crystal & symmetry & functional & result & experiment \\
\hline
AgScSe₂ & R3̄m, no. 166 & r²SCAN+rVV10 & bulk modulus 73 GPa & - \\
CMnNU & Pnma, no. 62 & r²SCAN+rVV10 & calculated band gap 0.0 eV & - \\
PdRb₂S₄Se₂ & P4₂/m, no. 84 & DFT-PBEsol & volume 27 Å³/atom & - \\
B₂Na₃Nb₃O₁₂ & Cc, no. 9 & G0W0@r²SCAN & calculated excess of the least direct gap over the band gap by G0W0, before the exciton 0.03 eV & - \\
Fe₃NiSb₄ & P6₃/mmc, no. 194 & DFT-r2SCAN & volume 18 Å³/atom & - \\
KS₃Ta & Cmc2₁, no. 36 & r²SCAN+rVV10 & formation energy -1.3 eV/atom & - \\
Ag₃AuTe₂ & P1̄, no. 2 & r²SCAN+rVV10 & shear modulus 14 GPa; Young's modulus 38 GPa & - \\
BaN₆ & I422, no. 97 & a fit to the RPA's screening (on r²SCAN's bands) & inverse range of the screening 1.31 Å⁻¹ & - \\
MnP-type AsRh & - & DFT-r2SCAN & shear modulus 69 GPa; Young's modulus 182 GPa & - \\
YCl3 & Pnma & r²SCAN+rVV10 & density 3.49 g/cm³; cohesive energy 4.75 eV/atom & YCl3 (C2/m): cohesive energy 4.64 eV per atom (heats of formation); YCl3 (monoclinic, C2/m): density 2.61 g/cm³ (298 K, X-ray density) \\
GaGe₂Li₃Mg₃ & P6̄2m, no. 189 & DFT-PBE & density 3.18 g/cm³; cohesive energy 2.41 eV/atom; states at Fermi level 0.49 per eV per atom & - \\
Ag₂AlLi₄ & Cmmm, no. 65 & r²SCAN+rVV10 & formation energy -0.1 eV/atom & - \\